Calculated properties

We ran r2SCAN on SrPdZnGa2 (I-4m2) (remark: metallic, and in good metals electrons carry most of the heat) and found that its Pugh's ratio B/G is 3.98, its longitudinal wave velocity is 3.73 km s⁻¹, its vt is 1.62 km s⁻¹, its average sound velocity is 1.83 km s⁻¹, its ΘD is 200 K and its minimum lattice thermal conductivity is 0.52 W m-1 K-1. We ran r²SCAN+rVV10 with HSE06 band edges on substitutional thulium on the calcium site (Tm(Ca)) in CaBr2·6H2O (P321) (in the growth environment that most promotes this defect) and found that its E_f(q = -1, EF = E_VBM) is 5.79 eV. When CuSeO4 (P-1) (calculated at 300 K) is calculated with r2SCAN, the median heat-carrier MFP is 13 nm and the median lifetime of heat-carrying phonons is 5.4 ps. We ran DD-RSH-CAM on substitutional vanadium on the aluminum site in BaAl(BO3)F2 (P-62c) and found that its charge-state transition level (−1/−2) under the CBM is 0.34 eV. When CaCu (P63/mmc) is calculated with r²SCAN+rVV10, the lowest plasmon frequency is 2.89 eV and the optical transparency window width ΔE above the plasmon is 0.00 eV. We ran r2SCAN on the 193Ir Mössbauer spectrum of Sr2IrNbO6 (P21/m) and found that its quadrupolar splitting for Ir is 0.98 mm/s, its electric field gradient (EFG) Vzz at iridium nuclei is 6.10 ×10²¹ V/m² and its asymmetry parameter of the electric field gradient at Ir is 0.50. When SrLaAl (Cmcm) is calculated with r2SCAN, the net magnetic moment μ is 0.0 μB per atom. When Ba8ZnIn2 (C2/m) is calculated with r2SCAN, the electric field gradient (EFG) Vzz at zinc nuclei is -1.83 ×10²¹ V/m², the asymmetry parameter of the electric field gradient at Zn is 0.60, the size of the Zn NMR quadrupolar coupling CQ is 5.41 MHz, the highest nuclear quadrupole resonance frequency of zinc is 1.53 MHz, the electric field gradient (EFG) Vzz at indium nuclei is -7.18 ×10²¹ V/m² and the asymmetry parameter of the electric field gradient at In is 0.60. When Zr3AuS (Cmcm) is calculated with r2SCAN, the lowest plasmon frequency is 15.21 eV. We ran r²SCAN+rVV10 with HSE06 band edges on Fddd Ag2SO4(001) on R-3m GeSb2Te4(0001) (remark: this method missed its lab check) and found that its ΔEc (film relative to the substrate) is 1.39 eV. When mobile electrons in BiInTe2 (R3m) is calculated with r²SCAN + spin-orbit coupling (remark: The undoped crystal's own electrons and holes change the coefficient by 10 μV/K or more up to 10²⁰ per cm³ at 300 K, up to 10²⁰ at 600 K and up to 10²⁰ at 900 K, and the second set's often at heavier doping and lower temperature too. Those values, of which some even have their sign reversed, hang on the overlap, and on giving electrons and holes the same relaxation time. r2SCAN can close a real gap. HSE06 gives these bands no gap), the thermopower S with 1e+19 carriers/cm³ at 600 K is 9 uV/K. We ran r2SCAN on SrIrPdGa2 (P4/nmm) and found that its electric field gradient (EFG) Vzz at iridium nuclei is 25.2 ×10²¹ V/m² and its asymmetry parameter of the electric field gradient at Ir is 0.00. We ran r²SCAN+U on Ga2CrVO6 (R3) and found that its one-dimensional r.m.s. amplitude of vibration of gallium atoms at 298 K is 0.063 Å, its one-dimensional r.m.s. amplitude of vibration of chromium atoms at 298 K is 0.055 Å, its one-dimensional r.m.s. amplitude of vibration of vanadium atoms at 298 K is 0.058 Å and its one-dimensional r.m.s. amplitude of vibration of oxygen atoms at 298 K is 0.068 Å. We ran r2SCAN on CaPt2AuO6 (Cmmm) and found that its size of the Au NMR quadrupolar coupling CQ is 411 MHz and its highest nuclear quadrupole resonance frequency of gold is 206 MHz. We ran r²SCAN with HSE06 band edges on vanadium on the aluminum site in AlV3O9 (C2/c) (remark: further charges may be stable) and found that its zero-phonon energy for electron capture at a centre of charge +2 is 2.18 eV, its relaxation energy for electron capture in charge state +2 is 0.46 eV, its average phonon energy for electron capture in charge state +2 is 103 meV, its free-to-bound emission peak (radiative electron capture, initial q = +2) is 1.72 eV and its emission FWHM at 300 K for electron capture in charge state +2 is 0.52 eV. When FePt3 (P63/mmc) is calculated with r²SCAN + spin-orbit coupling, the MAE per unit volume is 1.67 MJ/m³, the MCA energy is 0.61 meV per magnetic atom, the anisotropy field Ba is 4.3 T, the hardness parameter κ is 1.48 and the theoretical maximum energy product is 190 kJ/m³. Measurements on FePt3 (chemically disordered, Fm-3m) find a magnetic anisotropy constant of 0.006 MJ/m³ (film, uniaxial Ku, disordered by ion irradiation). When Cs9GaO4 (I4/mcm) is calculated with HSE06, the calculated bandgap energy is 0.1 eV. When the 193Ir Mössbauer spectrum of FeRu2Ir (Pnma) is calculated with r2SCAN, the quadrupolar splitting for Ir is 0.38 mm/s, the electric field gradient (EFG) Vzz at iridium nuclei is 2.46 ×10²¹ V/m² and the asymmetry parameter of the electric field gradient at Ir is 0.01. When aluminum on the phosphorus site (Al(P)) in zinc blende AlP is calculated with r²SCAN with HSE06 band edges, the charge-state transition level (+1/0) referenced to the VBM is 0.98 eV, the charge-state transition level (+1/0) under the CBM is 1.31 eV, the charge-state transition level (0/−1) referenced to the VBM is 1.73 eV and the charge-state transition level (0/−1) under the CBM is 0.56 eV. When Au4Al (I4/m) is calculated with r2SCAN, the electric field gradient (EFG) Vzz at gold nuclei is 2.80 ×10²¹ V/m², the asymmetry parameter of the electric field gradient at Au is 0.93, the size of the Au NMR quadrupolar coupling CQ is 37.1 MHz and the highest nuclear quadrupole resonance frequency of gold is 21.0 MHz. When the 193Ir Mössbauer spectrum of Ba3BiIr2O9 (C2/c) is calculated with r2SCAN, the quadrupolar splitting for Ir is 5.05 mm/s, the electric field gradient (EFG) Vzz at iridium nuclei is 30.7 ×10²¹ V/m² and the asymmetry parameter of the electric field gradient at Ir is 0.64. When Cs2Pb3HgBr8 (R3m) is calculated with r²SCAN+rVV10, the electric field gradient (EFG) Vzz at mercury nuclei is -5.93 ×10²¹ V/m², the asymmetry parameter of the electric field gradient at Hg is 0.00, the size of the Hg NMR quadrupolar coupling CQ is 55.5 MHz and the highest nuclear quadrupole resonance frequency of mercury is 27.7 MHz. When a native barium interstitial (Ba(i)) in BaAgP3O9 (P212121) is calculated with r²SCAN with HSE06 band edges (remark: further charges may be stable), the classical hole capture barrier from the configuration coordinate diagram (initial charge +1) is 0.99 eV. We ran r2SCAN on CsBiNb2O7 (Pmc21) and found that its one-dimensional r.m.s. amplitude of vibration of cesium atoms at 298 K is 0.135 Å, its one-dimensional r.m.s. amplitude of vibration of bismuth atoms at 298 K is 0.090 Å, its one-dimensional r.m.s. amplitude of vibration of niobium atoms at 298 K is 0.070 Å and its one-dimensional r.m.s. amplitude of vibration of oxygen atoms at 298 K is 0.099 Å.